Simulation summary

a shorted capacitor of polar (Pca21) HfO2 (001) between Nb(110) electrodes, 8 cation planes thick, bcc Nb strained to fit the film, abrupt single-domain model, polarization counted from cubic fluorite | r2SCAN+rVV10 (remark: not checked against measurements) | electric field in the film perpendicular to the interfaces (positive in the polarisation direction): 2.7 MV/cm
a-HfO2 functionalized with OH at 6.7 groups/nm², surface O atom (bonded to H and Hf, and to Ti of the adsorbate; level with the adsorbate-free surface's top heavy atom; one of 2 alike) beside intact adsorbed TiI4, adsorption density 0.84 nm⁻² | r2SCAN on r2SCAN+rVV10 geometries (remark: one small patch, and a learned potential made the glass) | net Bader charge of the oxygen atom in the ground state: -1.31 e | Bader charge on core-ionised O, counting the hole's positive charge: -0.85 e
β-ZrF4(100) plus one ZrF4 formula unit, reaction Zr(OiPr)4* → Zr(OiPr)4(g) at the added Zr atom (originally bonded to 6 F), 1.54 nm² slab cell | r2SCAN+rVV10 (remark: not checked against measurements; a state may be metastable) | desorption energy (E_des) of the etch product: 3.40 eV
splitting of CHCCH* into co-products CHC* and CH* on the (100) face of iridium | optB88-vdW//rev-vdW-DF2 (remark: not checked against measurements) | ΔE_rxn (species adsorbed separately): -0.72 eV
vacancy on an O site near the interface of nitrided SiO2 with Si(001), at a depth of 1.1 Å in amorphous SiO2 from interface 1, 2-fold coordinated by Si | r²SCAN (remark: one site in one model; the same calculation in HSE06 missed its lab check) | effective correlation energy U for defect charge q = +1: -2.01 eV
V_Ga near the interface of pseudomorphic Al0.25Ga0.75N on GaN(0001), 4.2 Å deep in GaN from interface 2, the N-polar (000-1) face of GaN in contact with Al0.25Ga0.75N, 4-fold N coordinated | HSE06 (remark: one site in one model; the defect moves or rebonds away from this site) | net spin polarization N↑ − N↓ in charge state +4: 1 μ_B | shortest distance between N atoms on opposite sides of the vacancy, charge state +4: 1.43 Å | highest Hirshfeld atomic spin density, on N, q = +4: 0.41 μ_B
the gas-phase protolysis SiH3CH3 + H2 → SiH4 + CH4 | ωB97X-D3(BJ) | S(TS) − S(separated reactants) at 298 K and 1 bar on the singlet spin surface: -110.2 J/(mol K) | ΔZPE‡ (singlet, relative to separated reactants): 11.1 kJ mol⁻¹
aluminum nitride (AlN), substitutional Ni impurity at the Al site, net charge: -1, number of unpaired electrons: 2 | PBEsol (remark: from a small supercell, whose images affect the defect strongly; sensitive to a small gap between the defect's levels; one k-point may split these falsely by several percent) | Ni self-force constant along the softest principal axis: 8.4 eV/Å² | intermediate principal on-site spring constant k_mid of nickel: 9.4 eV/Å² | maximum principal value of the onsite force-constant tensor Φ_ii of the nickel atom: 11.6 eV/Å²
surface reaction Pt(CH2CHCH2)2* → Pt(CH2CHCH2)(CH2CHCH)* + H* over PtSi(011), Si-terminated, axes b < a < c, with a preadsorbed I density of 5.7 per nm², slab cell with a surface area of 1.58 nm² | harmonic transition-state theory on rev-vdW-DF2 (remark: this method missed its lab check on clean surfaces' barriers; the surface itself rearranges; the layer rearranges into a higher form than its reference, and a lower one may exist; an adsorbed state may be short-lived; only an estimate, as no saddle converged; may be too fast, as any rise to the separated fragments isn't counted) | log10 of the rate constant of the forward reaction in s⁻¹ at 200 °C: 3.6 | log10 of the rate constant of the forward reaction in s⁻¹ at 300 °C: 5.3 | log10 of the rate constant of the forward reaction in s⁻¹ at 400 °C: 6.5
a shorted capacitor of polar (Pca21) HfO2 (001) between Mo(110) electrodes, 8 cation planes thick, bcc Mo strained to fit the film, abrupt single-domain model, polarization counted from cubic fluorite, with 1/2 O removed for each outermost cation at its top interface, polarized away from the top interface | PBEsol on r2SCAN+rVV10 geometries (remark: not checked against measurements; includes any change in the interface's reconstruction) | O extraction energy from the stoichiometric interface (μ_O from O2 at 0 K, no correction applied): 4.25 eV per O removed
reaction NiCp2* → Ni(Cp)* + (Cp)* on Ni/Si-terminated NiSi(111) precovered with 5.2 Cl per nm², slab cell with a surface area of 1.54 nm² | r2SCAN+rVV10//rev-vdW-DF2 (remark: the same calculation in rev-vdW-DF2 missed its lab check on clean surfaces' barriers; the layer rearranges into a higher form than its reference, and a lower one may exist; the search may have missed a lower arrangement of the layer; DFT didn't follow the whole path) | intrinsic activation energy of the surface step, from the adsorbed reactant: 1.60 eV
hydroxyl-terminated monoclinic ZrO2(001) with 7.5 bridging OH/nm², loaded with 3.7 HCl/nm², 1.07 nm² slab cell | r2SCAN+rVV10 (remark: from a provisional projection) | average H–O ICOHP of added H bonded to 1 O: -9.17 eV | mean ICOBI per H–O bond, added H with 1 O neighbours: 0.75